1. Ca3GaP in Pnma: r2SCAN+rVV10 heat of formation -0.82 eV per atom
2. monoclinic Na2Li3TlI6 in C2/m: r2SCAN+rVV10 heat of formation -1.27 eV per atom
3. Ag5CuS3 in C2/m: DFT (r2SCAN) heat of formation -0.07 eV per atom
4. trigonal KTlTaBr6 in P-31c: r2SCAN+rVV10 heat of formation -1.17 eV per atom